First-principles data

Formula	Symmetry	System	Functional	Remark	Result	lab value
LaCaAuAg	#216	-	HISS	-	lowest optical phonon at the zone centre (negative if imaginary) 46.36 cm⁻¹	-
Ti2SnSe6	P-3m1	-	HSE06+D3(BJ)	-	calculated band gap 0.2 eV	-
Ta8CoSi3	#89	-	DFT-LDA	-	density of states within about 0.4 eV of the Fermi level 0.683 states/eV per atom	-
Cd5Hg2S6Se	#44	uniaxially strained by -2% along [100]	PET-OMat-S (machine-learned potential)	-	lowest optical phonon at the zone centre (negative if imaginary) 21.35 cm⁻¹	-
CdZn2SSe2	#8	under uniaxial strain of +3% in the [100] direction, other dimensions fixed	r²SCAN	-	mean distance to the nearest neighbour 2.444 Å; shortest distance from Cd to its first shell of neighbours 2.575 Å; longest distance from Cd to its first shell of neighbours 2.688 Å	-
Ca2Pt3Cu	#166	-	r²SCAN	-	phonon-limited resistivity at 300 K 19 μΩ cm	-
hcp Co	P63/mmc	+2% uniaxial strain along [1-100], other dimensions held	r²SCAN	-	magnetic moment 1.8 μB per atom	unstrained Co (hexagonal, P63/mmc): saturation moment per atom 1.715 μB (near 0 K)
TaSi5C4Ge2	#156	-	SevenNet-0 (machine-learned potential)	-	volume 14 Å³ per atom	-
LuSc5N6	#164	-	HSE	-	calculated smallest direct gap 1.877 eV	-
MgThN2	#59	-	rVV10+SOC	-	formation energy -1.3 eV per atom	-
ordered CaBr0.5Cl3.5	#1	-	r²SCAN	-	formation energy -1.6 eV per atom	-
CdHg3STe3	#38	+1.6% isotropic strain within the (001) plane	GGA-PBEsol	-	energy relative to the unstrained cell 1.823 meV/atom; mean in-plane stress, positive in tension 0.551 GPa	-
La3AlO	#221	-	mTASK	-	calculated band gap 0.0 eV	-
Na2Pt3Te4	#69	-	GGA-PBEsol	-	lowest optical phonon at the zone centre (negative if imaginary) -32.61 cm⁻¹	-
NaBC	P63/mmc	-	HSE	-	onset of strong absorption (10 per μm) 2.223 eV; reflectance at 589 nm 30.08 %; refractive index at 589 nm 3.425; extinction coefficient at 589 nm 0.118; refractive index at 193 nm 1.947; extinction coefficient at 193 nm 0.258	-
CuRh2Zn	#119	-	DFT-LDA	-	formation energy -0.1 eV per atom	-
LaRh2Si2N	I4/mmm	-	GGA-PBEsol	-	density of states within about 0.2 eV of the Fermi level 0.378 states/eV per atom; shear modulus (Hill average) 78.78 GPa; Young's modulus (Hill average) 206.2 GPa; elastic constant C11 251.0 GPa; elastic constant C12 144.1 GPa; elastic constant C13 121.0 GPa	-
NaRhTe2	R3m	-	Hartree-Fock	-	volume 28 Å³ per atom	-
LaAuS2	#166	-	vdW-DF	-	calculated smallest direct gap 2.573 eV	-
Mg2HgZn2Te5	#160	-	GGA-PBEsol	-	volume 31 Å³ per atom	-
L12 Pd3Sn	#221	+1% isotropic strain within the (110) plane	MACE-MPA-0 (machine-learned potential)	-	lowest optical phonon at the zone centre (negative if imaginary) 96.98 cm⁻¹	-
NaVI3	#194	-	HSE	not the ground state; without LO-TO splitting	highest zone-center phonon 234 cm⁻¹	-
Cu2InGaTe4	#121	-	PET-OMat-S (machine-learned potential)	-	formation energy -0.3 eV per atom	-
Ta2W	I4/mmm	-	MACE-MPA-0 (machine-learned potential)	without LO-TO splitting	highest zone-center phonon 171 cm⁻¹	-
Mg2STe	P3m1	-	HSE	-	calculated band gap 2.4 eV	-
ZnPbAs2	#122	-	PET-OMat-S (machine-learned potential)	-	elastic constant C44 31.12 GPa; Poisson's ratio (Hill average) 0.285; longitudinal speed of sound in a polycrystal 3.487 km/s; transverse speed of sound in a polycrystal 1.912 km/s; elastic Debye temperature 209.6 K	-
ordered Sr0.5Ba0.5F2	#166	-	r²SCAN	-	density 4.636 g/cm³; mean distance to the nearest neighbour 2.541 Å; lattice constant a 4.242 Å; lattice constant c 20.76 Å; mean distance from the Ba site to its 8 nearest neighbours 2.646 Å	-
La4Ni2Zn2BC	#139	-	GGA-PBEsol	-	lowest optical phonon at the zone centre (negative if imaginary) -27.06 cm⁻¹	-
Cs3AuI2	#139	-	r²SCAN+D3(BJ)	-	hole mass (harmonic mean over directions) 1.294 m_e	-
Sn3TeSe5	#146	-	rVV10	doubtful: it relaxed to a cell whose proportions differ from the given one's by over 8%	volume 28 Å³ per atom	-
AgNi2Ga	#123	-	mBEEF	doubtful	mean Fermi velocity 3.281 10⁵ m/s	-
ordered Sn0.5Ge0.5O	#129	uniaxially strained by -1% along [100]	HSE	-	calculated band gap 1.2 eV	-